Calculations on an O vacancy near the interface of amorphous La2O3 on amorphous HfO2 (2.3 Å into the amorphous HfO2 from interface 1, at a site bonded to 3 Hf) with r²SCAN (remark: one site in one model; the same calculation in HSE06 missed its lab check) yield a trap energy ET − EV for the +1/0 transition, with respect to the a-La2O3 valence band of 2.92 eV. With HISS, we obtain for V_O–H complex near the a-La2O3/a-SiO2 interface (0.5 Å into the amorphous La2O3 from interface 1) (remark: one site in one model; a metastable level in HSE06; includes a wider rearrangement of the stack; the same calculation in HSE06 missed its lab check) a trap energy ET − EV for the 0/-1 transition, with respect to the a-La2O3 valence band of 3.58 eV.